compound, space group, theory, remark, mixing enthalpy with respect to Pmmm WMoRuPt and Pmmm TaMoRuPt [meV atom⁻¹]
TaWMo2Ru2Pt2, "Cmmm, no. 65", r2SCAN+SOC, doubtful: it includes the strain energy of another functional's geometry, -2.846